Calculated properties

We ran rev-vdW-DF2 on NiAuAg$_6$In$_4$ [Cm] ((010) biaxial strain, ε = -1%) and found that its density of states within about 0.4 eV of the Fermi level is 0.353 states/eV per atom. We ran DFT-LDA on FePd$_6$In [P4/mmm] (using the FePd$_6$Au cell parameters) and found that its net moment is 0.5 μB/atom. We ran GFN1-xTB (tight binding) on Si$_3$C$_2$Ge [P3m1] and found that its volume is 15 Å³/atom. When CrFeCl$_4$ [Cm] is calculated with DFT-LDA, the computed band gap is 0.0 eV. We ran HSE06@PBE on a sheet of MoSe2 (+1% biaxial strain in its plane) and found that its electron affinity is 3.7 eV. When PbSiAs$_2$ [R3m] ((0001) biaxial strain, ε = +0.75%) is calculated with MACE-MPA-0+D3(BJ) (machine-learned potential), the volume is 28 Å³/atom. We ran rVV10 on SnZnS$_2$ [P-6m2] and found that its density is 3.683 g/cm³, its mean distance to the nearest neighbour is 2.455 Å, its lattice constant a is 3.877 Å, its lattice constant c is 17.19 Å and its mean distance from the Sn site to its 3 nearest neighbours is 2.655 Å. We ran GGA-PBEsol on Sc$_2$TaVO$_8$ [I-4] ((001) biaxial strain, ε = +3%) (remark: doubtful) and found that its hole mass (harmonic mean over directions) is 1.954 m_e. When PtAg$_4$ [Immm] is calculated with GGA-PBEsol (remark: without LO-TO splitting), the top optical phonon is 175 cm-1. When NaLiTe$_2$ [P6$_3$/mmc] is calculated with MACE-MPA-0 (machine-learned potential), the volume is 29 Å³/atom. When WHfV$_2$O$_8$ [Cmmm] (magnetic moments reversed on every other (001) plane) is calculated with DFT-LDA, the density is 7.776 g/cm³ and the mean distance to the nearest neighbour is 1.940 Å. When Fe$_4$Co$_3$Pt [P4/mmm] ((100) biaxial strain, ε = -2%) is calculated with PET-OMat-S (machine-learned potential), the volume is 12 Å³/atom.